Computed values

When an ordered monolayer of the amine C10H6F17N (R-NH2 → RNH2*, R = 1H,1H,2H,2H-perfluorodecyl) on bare Ni(111) surface (3.21 molecules per square nanometre, with 1 in the computational cell) is calculated with r2SCAN+rVV10 on rev-vdW-DF2 geometries (remark: not checked against measurements; uncertain by about 0.2 μB), the adsorption-induced change in the spin magnetic moment of the ferromagnetic slab is -0.3 μB per molecule.
When an ordered monolayer of the carboxylic acid C19H38O2 (R-COOH → RCOO* + ½ H2, R = octadecyl) on bare Co(0001) surface (3.81 molecules per square nanometre, with 1 in the computational cell) is calculated with optB88-vdW on rev-vdW-DF2 geometries (remark: not checked against measurements; uncertain by about 0.2 μB), the adsorption-induced change in the spin magnetic moment of the ferromagnetic slab is -0.1 μB per molecule.